Simulation summary

[revPBE] ordered Sn₂.₅Ge₀.₅N₄ [Pm, No. 6] (remark: doubtful: it includes the strain energy of another functional's geometry): E_mix (ref. Sn₃N₄ and Ge₃N₄, both P63/m) = 28.81 meV/atom